Simulation summary

Task: estimate the HSE06 on r2SCAN+rVV10 geometries result for polar orthorhombic (Pca21) ZrO2 with Al on 3.12% of the cation sites and Cl on 1.56% of the anion sites (unstressed, one Zr31AlO63Cl SQS, uniform polarization inversion, SA-type oxygen displacement across the cation planes, Pbcm structure on the path) (remark: not checked against measurements).
Answer: ferroelectric switching barrier 160.5 meV per formula unit

Q: What does HSE06 on r2SCAN+rVV10 geometries give for O-doped wurtzite AlN with O on 6.25% of anion sites and charge-compensating vacancies on 2.08% of cation sites ((0001) film at +1% biaxial strain, Al47N45O3 cell, uniform polarization reversal through the layered hexagonal structure) (remark: not checked against measurements)?
A: The ferroelectric switching barrier is 329.1 meV per formula unit.

Task: estimate the GGA-PBEsol result for wurtzite ZnO with 8.33% Cd on the cation sublattice ((0001)-oriented film at -2% biaxial strain, single Zn44Cd4O48 special quasirandom structure, lowest unconstrained polarization-switching path found for 48 formula units) (remark: not checked against measurements).
Answer: ferroelectric switching barrier 63.3 meV per formula unit

Task: estimate the HSE06 on r2SCAN+rVV10 geometries result for polar orthorhombic (Pca21) HfO2 with Sc on 3.12% of the cation sites and V on 3.12% of the cation sites (stress-free, one quasi-random Hf30ScVO64 cell, uniform polarization reversal with oxygen crossing the cation planes, through Pbcm) (remark: not checked against measurements).
Answer: ferroelectric switching barrier 191.4 meV per formula unit

Q: What does DFT-LDA give for polar orthorhombic (Pca21) HfO2 with Y on 6.25% of the cation sites and compensating vacancies on 1.56% of the O sites ((001) film at +2% biaxial strain, one quasi-random Hf30Y2O63 cell, uniform polarization reversal with oxygen crossing the cation planes, through Pbcm) (remark: not checked against measurements)?
A: The ferroelectric switching barrier is 157.7 meV per formula unit, the ΔE(reversed − initial), same dopant site occupancy is 3.4 meV per formula unit and the Ps = ΔP/2 along the c axis is 67.7 μC/cm².

Q: What does HSE06 on r2SCAN+rVV10 geometries give for Ce-doped polar orthorhombic HfO2 (Pca2₁) with Ce on 12.5% of cation sites (uniform switching through the tetragonal structure, (001) film, ε_biax = +2%, one quasirandom Hf28Ce4O64 cell) (remark: not checked against measurements; the tetragonal structure is distorted)?
A: The ferroelectric switching barrier is 39.5 meV per formula unit.

Q: What does r2SCAN+rVV10 give for O-deficient orthorhombic Pca2_1 ZrO2 with uncompensated vacancies on 1.56% of the O sites ((111) film at -2% biaxial strain, Zr32O63 cell, lowest unconstrained path found for polarization reversal in 32 formula units) (remark: not checked against measurements; a path that begins at a vacancy wasn't tried)?
A: The ferroelectric switching barrier is 25.0 meV per formula unit.

Q: What does HSE06 on r2SCAN+rVV10 geometries give for Zn and Zr co-doped wurtzite AlN (16.7% and 16.7% of cation sites, respectively) ((0001)-oriented film at -1% biaxial strain, single Al32Zn8Zr8N48 special quasirandom structure, lowest unconstrained polarization-switching path found for 48 formula units) (remark: not checked against measurements)?
A: The ferroelectric switching barrier is 70.8 meV per formula unit.

Q: What does DFT-LDA give for wurtzite AlN with Mg on 16.7% of the cation sites and Hf on 16.7% of the cation sites ((0001) film at -2% biaxial strain, one quasi-random Al32Mg8Hf8N48 cell, uniform polarization reversal through the layered hexagonal structure) (remark: not checked against measurements)?
A: The ferroelectric switching barrier is 370.3 meV per formula unit, the ΔE(reversed − initial), same dopant site occupancy is -6.1 meV per formula unit and the Ps = ΔP/2 along the c axis is 129.3 μC/cm².

Q: What does HSE06 on r2SCAN+rVV10 geometries give for wurtzite GaN with Gd on 33.3% of the cation sites ((0001) film at -3% biaxial strain, one quasi-random Ga32Gd16N48 cell, uniform polarization reversal through the layered hexagonal structure) (remark: not checked against measurements)?
A: The ferroelectric switching barrier is 418.6 meV per formula unit.

Task: estimate the GGA-PBEsol result for Pca2₁ HfO2 with 6.25% Mg on cation sites, compensated by vacancies on 3.12% of O sites ((001) film, -2% biaxial strain, Hf30Mg2O62 SQS cell, homogeneous polarization switching with polar and spacer layers interchanged) (remark: not checked against measurements).
Answer: ferroelectric switching barrier 62.4 meV per formula unit, ΔE(reversed − initial), same dopant site occupancy 48.1 meV per formula unit and Ps = ΔP/2 along the c axis 49.3 μC/cm²

Q: What does r2SCAN+rVV10 give for polar orthorhombic (Pca21) HfO2 with La on 12.5% of the cation sites and compensating vacancies on 3.12% of the O sites, with the dopants filling adjacent cation planes in turn, normal to the polar phase's b axis (unstressed, Hf28La4O62 simulation cell, polarization switching of 32 f.u. along the lowest unconstrained path identified) (remark: not checked against measurements)?
A: The ferroelectric switching barrier is 53.3 meV per formula unit.

Task: estimate the DFT-LDA result for Ca and Hf co-doped wurtzite AlN (16.7% and 16.7% of cation sites, respectively) (Al32Ca8Hf8N48 SQS (one configuration), (0001) film strained biaxially by -1%, homogeneous +P to -P or reverse switching through the layered hexagonal structure) (remark: not checked against measurements).
Answer: ferroelectric switching barrier 331.0 meV per formula unit, ΔE(reversed − initial), same dopant site occupancy -15.7 meV per formula unit and Ps = ΔP/2 along the c axis 118.6 μC/cm²

Task: estimate the r²SCAN result for N-substituted o-HfO2 (Pca2₁, polar) with N on 3.12% of anion sites and compensating vacancies on 1.56% of O sites ((111) film at +2% biaxial strain, Hf32O61N2 cell, lowest unconstrained path found for polarization reversal in 32 formula units) (remark: not checked against measurements).
Answer: ferroelectric switching barrier 33.8 meV per formula unit

Task: estimate the DFT-LDA result for Pca2₁ Hf0.5Zr0.5O2 with 3.12% Ba on cation sites, compensated by vacancies on 1.56% of O sites ((111)-oriented film at -3% biaxial strain, single Zr16Hf15BaO63 special quasirandom structure, lowest unconstrained polarization-switching path found for 32 formula units) (remark: not checked against measurements).
Answer: ferroelectric switching barrier 22.2 meV per formula unit

Q: What does DFT-LDA give for ZnO:S (wurtzite, 2.08% of anion sites substituted) (unstressed, Zn48O47S simulation cell, polarization switching of 48 f.u. along the lowest unconstrained path identified) (remark: not checked against measurements)?
A: The ferroelectric switching barrier is 63.6 meV per formula unit.

Q: What does HSE06 on r2SCAN+rVV10 geometries give for Pca2₁ Hf0.5Zr0.5O2 with 6.25% Sr on cation sites, compensated by vacancies on 3.12% of O sites (film orientation (001), biaxial strain +2%, one Hf15Zr15Sr2O62 SQS, switching path: uniform, via Pbcm, oxygen through the cation planes) (remark: not checked against measurements)?
A: The ferroelectric switching barrier is 164.5 meV per formula unit.

Q: What does HSE06 on r2SCAN+rVV10 geometries give for Pca2₁ HfO2 with 6.25% Sr on cation sites, compensated by vacancies on 3.12% of O sites ((111)-oriented film at 0% biaxial strain, single Hf30Sr2O62 special quasirandom structure, lowest unconstrained polarization-switching path found for 32 formula units) (remark: not checked against measurements)?
A: The ferroelectric switching barrier is 32.6 meV per formula unit.

Task: estimate the r2SCAN+rVV10 result for wurtzite ZnO with Li on 4.17% of the cation sites and Al on 4.17% of the cation sites (stress-free, one quasi-random Zn44Li2Al2O48 cell, uniform polarization reversal through the layered hexagonal structure) (remark: not checked against measurements).
Answer: ferroelectric switching barrier 96.8 meV per formula unit, ΔE(reversed − initial), same dopant site occupancy -1.1 meV per formula unit and Ps = ΔP/2 along the c axis 85.8 μC/cm²

Task: estimate the r2SCAN+rVV10 result for polar o-Hf0.5Zr0.5O2 co-doped on the cation sublattice with Ge (6.25%) and Ti (6.25%) (zero pressure, single Hf14Zr14Ge2Ti2O64 SQS realization, lowest switching path found with all atoms free to move independently, 32 f.u.) (remark: not checked against measurements; may be too low; the saddle is unconfirmed).
Answer: ferroelectric switching barrier 7.6 meV per formula unit

Q: What does r2SCAN+rVV10 give for wurtzite AlN with Ga on 12.5% of the cation sites and Y on 12.5% of the cation sites (stress-free, one quasi-random Al36Ga6Y6N48 cell, lowest unconstrained path found for polarization reversal in 48 formula units) (remark: not checked against measurements)?
A: The ferroelectric switching barrier is 70.4 meV per formula unit.

Q: What does GGA-PBEsol give for polar orthorhombic (Pca21) ZrO2 with Ti on 12.5% of the cation sites ((111) film at +2% biaxial strain, one quasi-random Zr28Ti4O64 cell, uniform polarization reversal through the tetragonal structure) (remark: not checked against measurements; the polar phase is strongly distorted)?
A: The ferroelectric switching barrier is 29.6 meV per formula unit, the ΔE(reversed − initial), same dopant site occupancy is 11.4 meV per formula unit and the Ps = ΔP/2 along the c axis is 41.8 μC/cm².

Task: estimate the DFT-LDA result for wurtzite ZnO with aluminum substituted on 12.5% of cation sites and a compensating cation-vacancy concentration of 6.25% of cation sites (zero pressure, single Zn39Al6O48 SQS realization, lowest switching path found with all atoms free to move independently, 48 f.u.) (remark: not checked against measurements).
Answer: ferroelectric switching barrier 34.1 meV per formula unit

Task: estimate the r2SCAN+rVV10 result for Be and Si co-doped wurtzite GaN (12.5% and 12.5% of cation sites, respectively) (zero pressure, single Ga36Be6Si6N48 SQS realization, lowest switching path found with all atoms free to move independently, 48 f.u.) (remark: not checked against measurements).
Answer: ferroelectric switching barrier 97.7 meV per formula unit